Relaxed structures from a DFT study of the gas-phase ligand exchange CuCl + Ga(CH3)3 → Cu(CH3) + Ga(CH3)2Cl

They can include metastable forms and fragments. Learned potentials proposed many of the starting structures.

An intermediate (3 C, 1 Cl, 1 Cu, 1 Ga and 9 H atoms, singlet), relaxed in ωB97X-D3(BJ):
15
pbc="F F F"
Cu 0.423 -2.12 -0.447
Cl -0.333 -1.429 -2.385
Ga -0.171 0.156 -0.431
C 1.311 1.346 -0.892
H 1.032 1.998 -1.734
H 2.198 0.765 -1.187
H 1.584 1.986 -0.038
C 0.719 -1.252 1.309
H 0.537 -0.229 1.694
H 0.137 -1.9 1.988
H 1.795 -1.42 1.484
C -2.03 0.476 0.086
H -2.552 1.043 -0.7
H -2.561 -0.475 0.232
H -2.088 1.055 1.021
